DFT results

compound, space group, functional, remark, photon energy hν at the 1 per micron onset of direct absorption [eV], calculated absorption threshold measured from the band-gap energy [eV], photon energy hν at the 10 per micron onset of direct absorption [eV], direct contribution to the absorption coefficient at 589 nm [per μm], ideal solar conversion efficiency of a 0.5 micron thick PV cell without phonon-assisted absorption [%]
SrPb2(BO3)2, "P-3, No. 147", r2SCAN+rVV10 shifted to the HSE06 gap, -, 4.53, 0.17, 4.71, 0.00, 0.0
K2PdH2F8, P21/c, r2SCAN shifted to the HSE06 gap, -, 4.38, 0.14, 5.98, 0.00, 0.0
Rb2HfW3O12, "R-3m, No. 166", r2SCAN shifted to the HSE06 gap, -, 4.14, 0.17, 4.66, 0.00, 0.0
KNbCl6 (potassium hexachloroniobate(V)), "C2/c, No. 15", r2SCAN+rVV10 shifted to the HSE06 gap, -, 3.33, 0.09, 3.44, 0.00, 2.1
C10H12ClNO2, P-1, r2SCAN+rVV10 shifted to the HSE06 gap, -, 4.16, 0.00, 4.35, 0.00, 0.0
HoBiBr6, "C2, No. 5", r2SCAN+rVV10 shifted to the HSE06 gap, 4f levels left out, 4.43, 0.03, 4.51, 0.00, 0.0
Cs3AgCr2O8, P-3m1, r2SCAN shifted to the HSE06 gap, -, 4.20, 0.05, 4.28, 0.00, 0.0
KCuP2O6, "C2/c, No. 15", r2SCAN shifted to the HSE06 gap, -, 5.11, 0.48, 6.93, 0.00, 0.0
ThP2S6, "P42/m, No. 84", r2SCAN+rVV10 shifted to the HSE06 gap, -, 3.76, 0.26, 3.87, 0.00, 0.4
Na2IrH5, "Pnma, No. 62", r2SCAN shifted to the HSE06 gap, -, 4.22, 0.13, 4.40, 0.00, 0.0
C15H12O7, P-1, r2SCAN+rVV10 shifted to the HSE06 gap, -, 3.53, 0.01, 3.71, 0.00, 1.1
NH4Zn(NH3)PO4, "P21/c, No. 14", r2SCAN+rVV10 shifted to the HSE06 gap, -, 6.79, 0.61, 7.71, 0.00, 0.0
C6H12N4O6, P21/c, r2SCAN+rVV10 shifted to the HSE06 gap, -, 3.93, 0.00, 4.54, 0.00, 0.1
Tl2ThI4Br2, "C2/m, No. 12", r2SCAN+rVV10 shifted to the HSE06 gap, -, 3.92, 0.33, 4.23, 0.00, 0.1
RbLiZnO2, "I-4m2, No. 119", r2SCAN shifted to the HSE06 gap, -, 4.06, 0.13, 4.83, 0.00, 0.0
SbOF (antimony(III) oxyfluoride), "Pbca, No. 61", r2SCAN+rVV10 shifted to the HSE06 gap, -, 4.82, 0.46, 5.08, 0.00, 0.0
C6H12CaN4O9S2, P-1, r2SCAN+rVV10 shifted to the HSE06 gap, -, 5.94, 0.00, 6.18, 0.00, 0.0
K2MgMo2O8·2H2O, "P-1, No. 2", r2SCAN shifted to the HSE06 gap, -, 5.95, 0.03, 6.08, 0.00, 0.0
SrMnO2Br, "Cmcm, No. 63", r2SCAN+U shifted to the HSE06 gap, -, 4.96, 0.08, 5.50, 0.00, 0.0
Sr2PbCdCl8, "P2/m, No. 10", r2SCAN+rVV10 shifted to the HSE06 gap, -, 5.13, 0.26, 5.42, 0.00, 0.0
Rb2K3AgBr6, "C2/m, No. 12", r2SCAN+rVV10 shifted to the HSE06 gap, -, 5.15, 0.88, 5.80, 0.00, 0.0
TlCdNpCl6, "P-31c, No. 163", r2SCAN+rVV10 shifted to the HSE06 gap, -, 3.48, 0.13, 4.11, 0.00, 1.0
Sm2OS2, "P21/c, No. 14", r2SCAN shifted to the HSE06 gap, 4f levels left out, 3.50, 0.14, 3.96, 0.00, 1.2
KLiTeCl6, "P312, No. 149", r2SCAN+rVV10 shifted to the HSE06 gap, -, 3.80, 0.00, 3.87, 0.00, 0.2